Simulation summary

Compound; Case; Theory; Remark; Result
clean Si0.5Ge0.5(100)-p(2×2) with buckled dimers; "Si atom (in H6NSi2; bonded to 3 H and N; one of 2 alike) of reacted trisilylamine (split into SiH3 (on Ge) and H6NSi2 (on Si)), areal coverage of 0.82 per square nanometer"; r²SCAN ΔSCF on r²SCAN+rVV10 geometries; "not checked against measurements; one random arrangement of the alloy; other products may be lower"; "ΔBE(Si 2p3/2) vs. Si bonded to 3 H and N in SiH3(NSi2H6)(g) -1.47 eV; initial-state term of the Si 2p3/2 core-level shift versus Si with 3 H and N neighbours in SiH3(NSi2H6) vapour 0.28 eV; screening (final-state) component of the Si 2p3/2 XPS shift relative to Si bonded to 3 H and N in free SiH3(NSi2H6) molecules -1.75 eV"
GaN(0001), with OH on three in four of the top Ga atoms and H2O on the rest; "Si atom (in C3H9Si; bonded to 3 C, and to O of the surface) of reacted SiMe3Cl (split into C3H10OSi (with OH from the slab, with no bond to the surface) and Cl (on Ga)), coverage 0.95 per nm²"; PBEsol ΔSCF on r²SCAN+rVV10 geometries; "not checked against measurements; the slab has an unscreened polarization field; the surface is metastable, as it has a lower form; other products may be lower"; Si 2p3/2 binding energy shift relative to Si bonded to 3 C and one Cl in gas-phase SiMe3Cl -1.15 eV
bare Ir(111) slab; "Si atom (in a molecule with no bond to the surface; bonded to N and 3 C; one of 2 alike) of intact adsorbed SiMe3(NHSiMe3), areal coverage of 0.98 per square nanometer"; r²SCAN ΔSCF on r²SCAN+rVV10 geometries; "not checked against measurements; at best metastable, as a reacted form is lower"; "core-level Si 2p3/2 binding-energy shift (relative to Si bonded to N and 3 C in gaseous SiMe3(NHSiMe3), after adding the adsorbate-free surface's work function) -0.61 eV; initial-state part of the Si 2p3/2 shift (relative to Si bonded to N and 3 C in gaseous SiMe3(NHSiMe3), after adding the adsorbate-free surface's work function) 0.83 eV; final-state (screening) part of the Si 2p3/2 shift (relative to Si bonded to N and 3 C in gaseous SiMe3(NHSiMe3), after adding the adsorbate-free surface's work function) -1.44 eV"
α-cristobalite SiO2(101) surface with 4.9 single silanol groups per nm²; "Si atom (in H3O2Si; bonded to 2 H and O, and to O of the surface) of the adsorbed product of the step O-SiH3* + H2O2 → O-SiH2(OOH)* + H2 (earlier: SiH3(NiPr2) binds at O-H and loses NiPr2 as HNiPr2), areal coverage of 0.61 per square nanometer"; HSE06 ΔSCF on r²SCAN+rVV10 geometries; "not checked against measurements; the product may have lower forms"; ΔBE(Si 2p3/2) vs. Si bonded to 3 H and N in SiH3(NiPr2)(g) 1.41 eV